Simulation summary

r²SCAN predicts that BaGd2Se3 [P-3m1, trigonal] (remark: not the ground state; without LO-TO splitting) has a highest-frequency Γ mode without LO–TO splitting of 177 1/cm.
rVV10 predicts that B5InN4P2 [P-6m2, hexagonal] (remark: without LO-TO splitting) has a highest-frequency Γ mode without LO–TO splitting of 1153 1/cm.
PET-OMat-S (machine-learned potential) gives AuCd2 [Immm] (remark: without LO-TO splitting) a highest-frequency Γ mode without LO–TO splitting of 138 1/cm.
vdW-DF2 gives Al2InZr [P4/mmm, tetragonal] (remark: without LO-TO splitting) a highest-frequency Γ mode without LO–TO splitting of 251 1/cm.
vdW-DF2 gives Be2P3SbSn2 [C2, monoclinic] (remark: without LO-TO splitting) a highest-frequency Γ mode without LO–TO splitting of 488 1/cm.
MACE-MPA-0+D3(BJ) (machine-learned potential) predicts that CB4Cl6O [R3m] (at 1 GPa) (remark: without LO-TO splitting) has a highest-frequency Γ mode without LO–TO splitting of 2135 1/cm.
rVV10 predicts that HfMo2Se8 [P-3m1, trigonal] (remark: without LO-TO splitting) has a highest-frequency Γ mode without LO–TO splitting of 349 1/cm.
MACE-MPA-0 (machine-learned potential) gives AuBa2O6Sc [Fm-3m, cubic] (remark: without LO-TO splitting) a highest-frequency Γ mode without LO–TO splitting of 638 1/cm.